{"compound": "rutile SnO2", "space_group": "P42/mnm", "system": "H on O's site", "method": "r²SCAN with HSE06 band edges", "remark": "further charges may be stable", "charge-state transition level (+/0) under the CBM [eV]": 0.02, "measured": "SnO2 (P42/mnm): defect level below the conduction band 50 meV, or 0.05 eV (single crystal, for H, donor)"}
{"compound": "4H-carborundum", "space_group": "P6_3mc, no. 186", "system": "P_Si, at (0, 0, 0), Wyckoff 2a", "method": "r²SCAN with HSE06 band edges", "remark": "further charges may be stable", "charge-state transition level (+/0) under the CBM [eV]": 0.05, "measured": "SiC (4H, P63mc): defect level below the conduction band 60 meV (for P, donor, hexagonal Si site)"}